Computed values

[PBE] L10 PtZn (P4/mmm): lowest zone-center optical phonon frequency (negative if imaginary) = 147.4 cm^-1
[PET-OMat-S (machine-learned potential)] CuAu-ordered Ga0.5Al0.5N (P-4m2), under uniaxial strain of -3% in the [001] direction: lowest zone-center optical phonon frequency (negative if imaginary) = 257.1 cm^-1
[PET-MAD-S 1.6 (machine-learned potential)] hcp Nb: lowest zone-center optical phonon frequency (negative if imaginary) = -73.01 cm^-1
[PET-OMat-S (machine-learned potential)] Ru3Ni5Ge2Si2 (P3m1): lowest zone-center optical phonon frequency (negative if imaginary) = 65.32 cm^-1
[EAM (force field)] intermetallic Ti3W9Al4 (C2): lowest zone-center optical phonon frequency (negative if imaginary) = 69.62 cm^-1
[PBE] D022 TaGa3: lowest zone-center optical phonon frequency (negative if imaginary) = 81.09 cm^-1
[PBE] GeHfO4 (P2_1/c): lowest zone-center optical phonon frequency (negative if imaginary) = 65.08 cm^-1
[PET-MAD-S 1.6 (machine-learned potential)] δ-WN (P-6m2): lowest zone-center optical phonon frequency (negative if imaginary) = 399.8 cm^-1
[PBEsol] cubic perovskite SrTiO3, using the BaTiO3 cell parameters: lowest zone-center optical phonon frequency (negative if imaginary) = -190.3 cm^-1
[LDA] PbSiAs2 (R3m): lowest zone-center optical phonon frequency (negative if imaginary) = 46.22 cm^-1
[PBE] intermetallic BaPb2Bi2 (P-3m1): lowest zone-center optical phonon frequency (negative if imaginary) = 32.00 cm^-1
[PBE] GeS, freestanding sheet: lowest zone-center optical phonon frequency (negative if imaginary) = 86.98 cm^-1